DFT results

SCC-DFTB (tight binding) predicts that the (001) surface of Ag (Fm-3m) (6.1 Å film) has a surface formation energy of 1.25 J/m². As measured, Ag (Fm-3m) has a mean surface energy of 1.14 J/m².
optB88-vdW gives SiGe₃C₂O₄ (C2, No. 5) an electron band mass of 0.37 m_e.
DFT-PBEsol gives a slab model of the (001) surface of titanium dioxide (about 9 Å thick, with Se for the outermost O) a mean nearest-neighbour distance of 1.913 angstrom, a thickness between the outermost atoms of 9.596 angstrom and a shortest interatomic distance between a substituted site and the remainder of the film of 2.398 angstrom.
DFT-PBEsol predicts that ThSi2-type barium digermanide(110) surface (I4₁/amd, No. 141) (10.0 Å film) has a work function Φ of 3.24 eV.